- AuSi2N3 (Cmc21, No. 36), (100) biaxial strain, ε = +2.4%: r2SCAN meta-GGA atomic volume 11.5 A^3/atom
- Al4P3As (Amm2, No. 38), (001) biaxial strain, ε = -1.2%: GFN1-xTB (tight binding) energy relative to the unstrained structure 1.937 meV per atom, average in-plane stress (σxx + σyy)/2 (tensile > 0) -1.220 GPa
- K2InGaSe4 (I-42m): MACE-MPA-0 (machine-learned potential) atomic volume 29.0 A^3/atom
- Pt2S3Se (P3m1, No. 156), with the lattice vectors of Sn2S3Se: PBE+D3(BJ) calculated E_gap 0.75 eV
- Pd3Cu3Sb2 (I-4m2, No. 119): MACE-MPA-0 (machine-learned potential) formation energy from the elements -0.22 eV/atom
- ZrNbO4 (P21): r²SCAN+rVV10 (remark: doubtful: it includes the strain energy of another functional's geometry) formation energy from the elements -3.31 eV/atom
- InAl3P2As2 (Pm), +1.6% biaxial strain in the (001) plane: DFT (PBE) lattice constant a 7.115 Å, length of lattice vector b 4.110 Å, lattice parameter c 6.986 Å, calculated density 3.521 g/cm³, mean NN distance 2.463 Å, shortest Al–X distance (X in the first shell) 2.425 Å
- Al2Pt (I4/mmm, No. 139), (001) biaxial strain, ε = -2%: DFT (PBE) (remark: without LO-TO splitting) highest phonon wavenumber at q = 0 (without LO–TO splitting) 422 cm⁻¹
- LiO4I (I41/a, No. 88): PBEsol+D3 (remark: doubtful: the cell is unstable against strain in DFT) elastic stiffness coefficient c44 7.11 GPa, VRH Poisson's ratio 0.387, polycrystalline longitudinal elastic wave velocity vl 3.711 km/s, aggregate shear-wave velocity VS 1.593 km/s, Debye temperature from elastic constants 235.5 K
- SnGe3Se4 (Pm, No. 6), -1.2% [010] uniaxial strain: DFT-LDA (remark: doubtful) electron band mass 0.21 m₀
- Ta2Co (Fm-3m, No. 225), with the lattice vectors of CoCu2: DFT (PBEsol) electronic density of states near the Fermi level (within about 0.2 eV) 1.197 states/eV per atom, Fermi velocity averaged over the Fermi surface 3.890 10⁵ m/s, maximum local spin moment 0.000 μ_B
- GeSiC2 (P-4m2, No. 115), (001) biaxial strain, ε = -0.75%: HSE06@PBE calculated E_gap 2.30 eV
- SnZnPt2 (F-43m, No. 216): rev-vdW-DF2 lowest q = 0 optical phonon frequency ν_opt (minus sign if imaginary) 77.54 cm⁻¹
- La2BiAlO6 (P4/mmm): DFT (PBE) (remark: doubtful) electronic density of states near the Fermi level (within about 0.2 eV) 0.249 states/eV per atom
- BN (P63/mmc, No. 194): GW (G0W0@PBE) calculated E_gap 5.26 eV; vs observed: band gap 6.0 eV (hexagonal (α-BN), approximate)
- ZnMgSSe (R3m, No. 160): DFT (PBE) calculated minimum direct band gap 1.996 eV